First-principles data

- ClInMnP in R3m, #160, two-dimensional (2D) nanosheet, 1 ML: rev-vdW-DF2 average nearest-neighbor distance 2.541 Å, thickness t measured between outermost atomic centres 5.296 Å, a 3.286 Å
- 2H-SiC in P63mc, (10-10) surface, 13.3 Å film, hydrogen-capped: r2SCAN CBM depth below vacuum 2.11 eV
- ordered Ta0.25Nb0.75P in Pmm2, #25, biaxially strained by -1.2% in the (010) plane (tetragonal {100}): PBEsol (remark: doubtful: the average over energy may be far from the value at the Fermi level itself, and can even change the other way) electronic density of states near the Fermi level (within about 0.4 eV) 0.219 states/eV per atom
- ordered Al0.75In0.25P in P-43m, #215: PBE polycrystalline shear modulus in the Voigt-Reuss-Hill approximation 42.22 GPa, VRH Young's modulus 107.1 GPa, alloy formation enthalpy from the F-43m parent compounds InP and AlP 11.75 meV per atom, Hill-averaged Poisson ratio 0.268, empirically estimated Vickers hardness 6.376 GPa, longitudinal wave speed cL in a polycrystal 6.665 km/s